Computed values

We ran LDA on r2SCAN+rVV10 geometries on a shorted capacitor of polar (Pca21) Hf0.5Zr0.5O2 (001) between Ta-ended TaN(111) electrodes (8 cation planes thick, ordered alloy, rock-salt TaN strained to fit the film, abrupt single-domain model, polarization counted from cubic fluorite, with 1/2 N added for each outermost cation at its top interface, at the top electrode) (remark: the same calculation in r2SCAN+rVV10 missed its lab check; an electrode reconstructed; includes any change in the interface's bonding) and found that its ΔφBn on switching P from pointing toward the electrode to pointing away from it is 0.11 eV. We ran RPBE on r2SCAN+rVV10 geometries on the TaC/Ga₀.₆₇Sc₀.₃₃N/TaC stack in short circuit ((0001)-oriented wurtzite film, Ta-terminated (111) electrodes) (8 cation planes thick, ordered alloy with zigzag chains of the rarer cation, rock-salt TaC strained to fit the film, abrupt single-domain model) (remark: the same calculation in r2SCAN+rVV10 missed its lab check; includes any change in the interface's bonding) and found that its ΔφBn on switching P from pointing toward the electrode to pointing away from it is 0.77 eV. We ran PBEsol on r2SCAN+rVV10 geometries on a shorted capacitor of wurtzite Ga0.67Sc0.33N (0001) between Zr-ended ZrB2(0001) electrodes (8 cation planes thick, ordered alloy with zigzag chains of the rarer cation, AlB2-type ZrB2 strained to fit the film, single domain) (remark: the same calculation in r2SCAN+rVV10 missed its lab check; an interface reacted; carriers spilled into the film in r2SCAN+rVV10, so barriers and fields reflect a pinned band edge, not the interface; includes any change in the interface's bonding) and found that its ΔφBn on switching P from pointing toward the electrode to pointing away from it is -1.71 eV. We ran LDA on r2SCAN+rVV10 geometries on a shorted capacitor of polar (Pca21) Hf0.5Zr0.5O2 (001) between Ti-ended TiN(111) electrodes (8 cation planes thick, ordered alloy, rock-salt TiN strained to fit the film, abrupt single-domain model, polarization counted from cubic fluorite, with Zr in place of all the outermost cations at its top interface, at the top electrode) (remark: the same calculation in r2SCAN+rVV10 missed its lab check; a band edge may be pinned at the Fermi level; electrons in the film probably pin an interface's barrier; includes any change in the interface's bonding) and found that its ΔφBn on switching P from pointing toward the electrode to pointing away from it is 0.51 eV. We ran TASK on r2SCAN+rVV10 geometries on a shorted capacitor of wurtzite Al0.67Sc0.33N (0001) between Mo(110) electrodes (8 cation planes thick, ordered alloy with zigzag chains of the rarer cation, bcc Mo strained to fit the film, single domain, with Y in place of all the outermost cations at its top interface, at the top electrode) (remark: the same calculation in r2SCAN+rVV10 missed its lab check; an interface reacted; carriers spilled into the film in r2SCAN+rVV10, so barriers and fields reflect a pinned band edge, not the interface; includes any change in the interface's bonding) and found that its ΔφBn on switching P from pointing toward the electrode to pointing away from it is -2.60 eV. When the short-circuited Ru(0001)/Pca2_1-Hf₀.₅Zr₀.₅O₂(111)/Ru(0001) heterostructure (6 cation planes thick, ordered alloy, hcp Ru strained to fit the film, abrupt single-domain model, polarization counted from cubic fluorite, with Mo in place of all the outermost cations and 1 O added for each outermost cation at its top interface, at the top electrode) is calculated with TASK on r2SCAN+rVV10 geometries (remark: the same calculation in r2SCAN+rVV10 missed its lab check; rough, as the potential in the film isn't linear; includes any change in the interface's bonding), the ΔφBn on switching P from pointing toward the electrode to pointing away from it is 0.17 eV. We ran r2SCAN+rVV10 on a shorted capacitor of tetragonal (P4mm) PbZr0.5Ti0.5O3 (001) between Ir(001) electrodes (16 cation planes thick, ending in (Zr,Ti)O2 below and PbO above, ordered alloy, fcc Ir strained to fit the film, abrupt single-domain model, at the top electrode) (remark: this method missed its lab check; a band edge is near the Fermi level in r2SCAN+rVV10, so carriers may spill into the film; includes any change in the interface's bonding) and found that its ΔφBn on switching P from pointing toward the electrode to pointing away from it is 0.04 eV and its effective screening length of the electrodes is 0.002 Å. When a polar Pca2_1 Hf₀.₅Zr₀.₅O₂(001) slab between the O faces of two IrO₂(100) electrodes shorted together (8 cation planes thick, ordered alloy, rutile IrO2 strained to fit the film, abrupt single-domain model, polarization counted from cubic fluorite, with 1/2 N added for each outermost cation at its top interface, at the top electrode) is calculated with r2SCAN+rVV10 (remark: this method missed its lab check; an electrode reconstructed; includes any change in the interface's bonding), the ΔφBn on switching P from pointing toward the electrode to pointing away from it is 0.24 eV and the effective screening length of the electrodes is 0.027 Å. We ran LDA on r2SCAN+rVV10 geometries on a shorted capacitor of wurtzite Al0.86B0.14N (0001) between Ti(0001) electrodes (8 cation planes thick, ordered alloy with zigzag chains of the rarer cation, hcp Ti strained to fit the film, single domain) (remark: the same calculation in r2SCAN+rVV10 missed its lab check; an electrode reconstructed; an interface reacted; includes any change in the interface's bonding) and found that its ΔφBn on switching P from pointing toward the electrode to pointing away from it is -0.01 eV. We ran RPBE on r2SCAN+rVV10 geometries on a short-circuited RhAl/PbZr₀.₅Ti₀.₅O₃/RhAl (001) heterostructure with Rh-terminated RhAl and with PbZr₀.₅Ti₀.₅O₃ in the tetragonal P4mm phase (17 cation planes thick, ending in PbO, ordered alloy, CsCl-type RhAl strained to fit the film, abrupt single-domain model) (remark: the same calculation in r2SCAN+rVV10 missed its lab check; the electrode is strained by up to 5.2%; includes any change in the interface's bonding) and found that its ΔφBn on switching P from pointing toward the electrode to pointing away from it is 0.48 eV. We ran PBEsol with a finer k-mesh on r2SCAN+rVV10 geometries on the short-circuited Mo(110)/Pca2_1-ZrO₂(001)/Mo(110) heterostructure (8 cation planes thick, bcc Mo strained to fit the film, abrupt single-domain model, polarization counted from cubic fluorite, with 1/2 O removed for each outermost cation at its top interface, at the bottom electrode) (remark: the same calculation in r2SCAN+rVV10 missed its lab check; includes any change in the interface's bonding) and found that its ΔφBn on switching P from pointing toward the electrode to pointing away from it is -0.03 eV. We ran PBEsol on r2SCAN+rVV10 geometries on a shorted capacitor of polar (Pca21) Hf0.5Zr0.5O2 (111) between Pt(111) electrodes (6 cation planes thick, ordered alloy, fcc Pt strained to fit the film, abrupt single-domain model, polarization counted from cubic fluorite, with 1 O added for each outermost cation at its top interface, at the top electrode) (remark: the same calculation in r2SCAN+rVV10 missed its lab check; an electrode reconstructed; includes any change in the interface's bonding) and found that its ΔφBn on switching P from pointing toward the electrode to pointing away from it is -0.26 eV. We ran TASK on r2SCAN+rVV10 geometries on a shorted capacitor of polar (Pca21) Hf0.5Zr0.5O2 (001) between Mo(110) electrodes (8 cation planes thick, ordered alloy, bcc Mo strained to fit the film, abrupt single-domain model, polarization counted from cubic fluorite, with Zr in place of all the outermost cations at its top interface, at the top electrode) (remark: the same calculation in r2SCAN+rVV10 missed its lab check; includes any change in the interface's bonding) and found that its ΔφBn on switching P from pointing toward the electrode to pointing away from it is -0.41 eV. We ran LDA on r2SCAN+rVV10 geometries on the short-circuited Ru(0001)/Pca2_1-ZrO₂(111)/Ru(0001) heterostructure (6 cation planes thick, hcp Ru strained to fit the film, abrupt single-domain model, polarization counted from cubic fluorite, with 1/2 H added for each outermost cation at its top interface, at the bottom electrode) (remark: the same calculation in r2SCAN+rVV10 missed its lab check; includes any change in the interface's bonding) and found that its ΔφBn on switching P from pointing toward the electrode to pointing away from it is -0.20 eV. We ran LDA on r2SCAN+rVV10 geometries on the short-circuited W(110)/Pca2_1-ZrO₂(001)/W(110) heterostructure (10 cation planes thick, bcc W strained to fit the film, abrupt single-domain model, polarization counted from cubic fluorite) (remark: the same calculation in r2SCAN+rVV10 missed its lab check; includes any change in the interface's bonding) and found that its ΔφBn on switching P from pointing toward the electrode to pointing away from it is -0.26 eV. When a shorted capacitor of polar (Pca21) Hf0.5Zr0.5O2 (001) between Ti-ended TiB2(0001) electrodes (8 cation planes thick, ordered alloy, AlB2-type TiB2 strained to fit the film, abrupt single-domain model, polarization counted from cubic fluorite) is calculated with RPBE on r2SCAN+rVV10 geometries (remark: the same calculation in r2SCAN+rVV10 missed its lab check; a band edge is near the Fermi level in r2SCAN+rVV10, so carriers may spill into the film; electrons in the film probably pin an interface's barrier; includes any change in the interface's bonding), the ΔφBn on switching P from pointing toward the electrode to pointing away from it is 0.64 eV. When the short-circuited W(110)/Pca2_1-Hf₀.₅Zr₀.₅O₂(001)/W(110) heterostructure (8 cation planes thick, ordered alloy, bcc W strained to fit the film, abrupt single-domain model, polarization counted from cubic fluorite, with 1 O added for each outermost cation at its top interface, at the bottom electrode) is calculated with r2SCAN+rVV10 (remark: this method missed its lab check; includes any change in the interface's bonding), the ΔφBn on switching P from pointing toward the electrode to pointing away from it is -0.56 eV and the effective screening length of the electrodes is -0.047 Å.